[harmonic transition-state theory on r²SCAN+rVV10//rev-vdW-DF2] reaction Ru(PhEt)(chd)* → Ru(cyclo[C(CH2CH2)CHCHCHCHCH])(chd)* + H* on Ru(10-15), PhEt: ethylbenzene, chd: 1,3-cyclohexadiene (remark: the same calculation in rev-vdW-DF2 missed its lab check on barriers; a bond is so stretched that an adsorbate may be little more than its pieces): log10 of the rate constant of the forward reaction in s⁻¹ at 200 °C = 8.2, log10 of the rate constant of the forward reaction in s⁻¹ at 300 °C = 8.9, log10 of the rate constant of the forward reaction in s⁻¹ at 400 °C = 9.4, 300 °C reverse rate constant per site at unit coverages, log10(k/s⁻¹) = 7.4